Simulation summary

AlGa2N2Sb (space group Cm, No. 8)
functional: r²SCAN+SOC
atomic volume: 15.1 Å3/atom